DFT results

otherwise H-covered Si(001)-2×1, reaction SiH3Cl(g) → SiH2Cl* + H* (dissociative adsorption) at the two atoms of one dimer (bare Si and bare Si), 2.36 nm² cell by r2SCAN+rVV10 => ZPE correction to the activation barrier, relative to the adsorbed state -0.01 eV, ZPE contribution to the saddle-point energy relative to the separated reactants 0.01 eV, zero-point vibrational energy (ZPVE) correction to the adsorption energy of the reactant before it reacts 0.02 eV, ZPE(product) − ZPE(separated reactants) 0.04 eV
methylated a-SiO2 (SiOCH model) with 2.8 Si-CH3 and 1.4 OH per nm², reaction OH* + phenol → OPh* + H2O, 1.45 nm² cell by HSE06-D3(BJ)//r2SCAN+rVV10 (remark: r2SCAN+rVV10 missed its lab check on barriers; one patch of a glass that a learned potential made; the slab may have a lower form) => barrier height measured from the adsorbed state 1.55 eV, TS energy relative to separated reactants 0.61 eV
CH3C(CH)C(CH2)(CH3)O(ads) → CH3C(C)C(CH2)(CH3)O(ads) + H(ads) on the Ru(0001) surface by RPBE//rev-vdW-DF2 => forward activation barrier from the adsorbed reactant 0.10 eV
Ge vacancy near the interface of pseudomorphic Si0.5Ge0.5 on Si(001), 0.7 Å into the Si0.5Ge0.5 from interface 1, at a site bonded to 1 Ge + 3 Si by HSE06 (remark: one site in one model; a nearby site is lower; a lower state of another sort isn't counted; includes a wider rearrangement of the stack; this method missed its lab check) => thermodynamic transition level ε(-1/-2) relative to the Si valence band maximum 1.00 eV, CTL (-1/-2) depth below the Si CBM 0.13 eV
amorphous InGaZnO4 generated with a cooling rate of 270 K/ps, In atom (bonded to 6 O at 2.10 to 2.30 Å), defect-free, quenched sample 1 by r2SCAN with semicore states (remark: such values missed their lab check, which had only other elements; a learned potential made the glass) => ¹¹⁵In nuclear quadrupole coupling constant (C_Q) 223 MHz
two-atom system of uncharged Xe and Cs in free space, lowest electronic state found, head-on collision, by centre-of-mass energy by scalar-relativistic r2SCAN (remark: not checked against measurements) => r_min(E = 1000 eV) 0.756 angstrom, r_min(E = 3000 eV) 0.540 angstrom
Cu(cyclo[CCH2CH2CHCHCH2CH2CH]) adsorbed on Al-terminated θ-CuAl2(001) by optB88-vdW//rev-vdW-DF2 (remark: the same calculation in rev-vdW-DF2 missed its lab check; the surface itself rearranges) => formation energy (reference species: Cu(s), CH4(g), H2(g)) 7.45 eV
interstitial H atom near the interface of a Si2N2O layer on Si(001), 4.5 Å into the amorphous Si2N2O from interface 2, bonded to 1 N at charge +1, bonded to 2 Si at charge -1 by HISS (remark: one site in one model; its depth differs with its charge; the same calculation in HSE06 missed its lab check) => effective U for charge state 0 -4.17 eV